DFT results

According to r²SCAN+U+rVV10, MnNa2RbBr6 [P1] has a mean Bader atomic volume of rubidium of 29.3 Å³, a mean Bader atomic volume of sodium of 9.9 Å³, a mean Bader atomic volume of manganese of 12.4 Å³ and a mean Bader atomic volume of bromine of 40.7 Å³.